{"compound": "LuCu2", "space_group": "Imma", "method": "PBEsol", "remark": "not checked against measurements", "a-axis ρ₀λ figure of merit in the constant-mean-free-path approximation [×10⁻¹⁶ Ω m²]": 8.45, "product of bulk resistivity and electron mean free path for current along b, with constant mean free path [×10⁻¹⁶ Ω m²]": 15.0, "product of bulk resistivity and electron mean free path for current along c, with constant mean free path [×10⁻¹⁶ Ω m²]": 15.3, "orientation-averaged ρ₀λ figure of merit in the constant-mean-free-path approximation [×10⁻¹⁶ Ω m²]": 12.0}
{"compound": "Ta3B4", "space_group": "Immm", "method": "LAK", "remark": "not checked against measurements", "a-axis ρ₀λ figure of merit in the constant-mean-free-path approximation [×10⁻¹⁶ Ω m²]": 8.96, "product of bulk resistivity and electron mean free path for current along b, with constant mean free path [×10⁻¹⁶ Ω m²]": 11.2, "product of bulk resistivity and electron mean free path for current along c, with constant mean free path [×10⁻¹⁶ Ω m²]": 12.8, "orientation-averaged ρ₀λ figure of merit in the constant-mean-free-path approximation [×10⁻¹⁶ Ω m²]": 10.8}
{"compound": "YCoGe2", "space_group": "Cmcm", "method": "RPBE", "remark": "not checked against measurements", "a-axis ρ₀λ figure of merit in the constant-mean-free-path approximation [×10⁻¹⁶ Ω m²]": 11.7, "product of bulk resistivity and electron mean free path for current along b, with constant mean free path [×10⁻¹⁶ Ω m²]": 35.3, "product of bulk resistivity and electron mean free path for current along c, with constant mean free path [×10⁻¹⁶ Ω m²]": 9.38, "orientation-averaged ρ₀λ figure of merit in the constant-mean-free-path approximation [×10⁻¹⁶ Ω m²]": 13.6}
{"compound": "TiRuP", "space_group": "P-62m", "method": "r2SCAN", "remark": "not checked against measurements; the lattice has imaginary phonons at 295 K in one or more functionals", "a-axis ρ₀λ figure of merit in the constant-mean-free-path approximation [×10⁻¹⁶ Ω m²]": 27.3, "product of bulk resistivity and electron mean free path for current along c, with constant mean free path [×10⁻¹⁶ Ω m²]": 7.75, "orientation-averaged ρ₀λ figure of merit in the constant-mean-free-path approximation [×10⁻¹⁶ Ω m²]": 14.8}